Calculated properties

Q: What does MACE-MPA-0 (machine-learned potential) give for Mg4Nb2O9 (space group P321) (P321 order with 8% unlike pairs)?
A: The relative energy E_rel (reference: P-3c1 ordering) is 119.7 meV/atom.